Relaxed structures from a DFT study of the reaction Ru(acac)2(CO)2* + O* → Ru(CH3C(O)CHC(CH2)O)(acac)(CO)2* + OH* on Ru(10-15) precovered with 5.9 O per nm²

They can include metastable forms and reference structures, such as a clean host or a free molecule. Learned potentials proposed many of the starting structures, and made any amorphous part.

A slab (O10Ru100), relaxed in rev-vdW-DF2 with the first 50 atoms held:
110
Lattice="14.2115 0 0 -6.4626 11.9131 0 0 0 27.5" pbc="T T F"
Ru 7.378 0.919 6
Ru 6.086 3.301 6
Ru 4.793 5.684 6
Ru 3.501 8.067 6
Ru 2.208 10.449 6
Ru 0.273 0.148 6.134
Ru -1.02 2.53 6.134
Ru -2.312 4.913 6.134
Ru -3.605 7.296 6.134
Ru -4.897 9.678 6.134
Ru 4.793 1.058 6.803
Ru 3.501 3.441 6.803
Ru 2.208 5.824 6.803
Ru 0.916 8.206 6.803
Ru -0.377 10.589 6.803
Ru 11.899 0.287 6.937
Ru 10.607 2.67 6.937
Ru 9.314 5.053 6.937
Ru 8.022 7.435 6.937
Ru 6.729 9.818 6.937
Ru 2.208 1.198 7.607
Ru 0.916 3.581 7.607
Ru -0.377 5.963 7.607
Ru -1.669 8.346 7.607
Ru -2.962 10.729 7.607
Ru 9.314 0.427 7.741
Ru 8.022 2.81 7.741
Ru 6.729 5.192 7.741
Ru 5.437 7.575 7.741
Ru 4.144 9.957 7.741
Ru -0.377 1.338 8.41
Ru -1.669 3.72 8.41
Ru -2.962 6.103 8.41
Ru -4.254 8.485 8.41
Ru -5.547 10.868 8.41
Ru 6.729 0.567 8.544
Ru 5.437 2.949 8.544
Ru 4.144 5.332 8.544
Ru 2.852 7.714 8.544
Ru 1.559 10.097 8.544
Ru 11.25 1.477 9.214
Ru 9.957 3.86 9.214
Ru 8.665 6.242 9.214
Ru 7.372 8.625 9.214
Ru 6.08 11.008 9.214
Ru 4.144 0.706 9.348
Ru 2.852 3.089 9.348
Ru 1.559 5.471 9.348
Ru 0.267 7.854 9.348
Ru -1.026 10.237 9.348
Ru 8.661 1.602 10.008
Ru 7.383 4.012 10.028
Ru 6.068 6.367 10.001
Ru 4.803 8.759 10.017
Ru 3.489 11.161 10.027
Ru 1.572 0.838 10.103
Ru 0.263 3.232 10.128
Ru -1.007 5.613 10.127
Ru -2.314 8.004 10.103
Ru -3.615 10.377 10.109
Ru 6.097 1.763 10.775
Ru 4.787 4.146 10.793
Ru 3.469 6.492 10.819
Ru 2.188 8.911 10.796
Ru 0.904 11.287 10.775
Ru 11.853 3.338 10.948
Ru 10.561 5.72 10.946
Ru 9.314 8.133 10.935
Ru 7.98 10.502 10.939
Ru 13.129 0.981 10.979
Ru 3.47 1.889 11.621
Ru 2.138 4.273 11.611
Ru 0.902 6.639 11.6
Ru -0.397 9.04 11.647
Ru -1.701 11.388 11.622
Ru 10.65 1.161 11.81
Ru 9.284 3.556 11.796
Ru 8.034 5.887 11.772
Ru 6.734 8.311 11.754
Ru 5.442 10.586 11.792
Ru 0.968 1.987 12.288
Ru -1.716 6.845 12.289
Ru -2.959 9.186 12.304
Ru -4.286 11.553 12.315
Ru -0.344 4.451 12.352
Ru 5.375 6.026 12.516
Ru 4.086 8.465 12.463
Ru 8.008 1.221 12.665
Ru 6.69 3.55 12.651
Ru 2.854 10.744 12.686
Ru 5.429 1.415 13.228
Ru 11.225 4.687 13.164
O 6.98 6.896 13.167
Ru 10.109 6.921 13.221
Ru 8.758 9.451 13.199
Ru 0.292 10.969 13.217
Ru 7.497 11.669 13.191
Ru 12.629 2.159 13.321
Ru 4.217 3.779 13.301
Ru 1.506 8.634 13.306
Ru 2.898 6.142 13.372
O 9.708 0.62 13.506
O 8.436 3.005 13.525
O 4.541 10.091 13.574
O -1.354 3.969 14
O 12.765 0.632 14.381
O 5.746 2.981 14.405
O 9.226 8.086 14.421
O 1.875 7.363 14.556
O 3.414 4.845 14.66
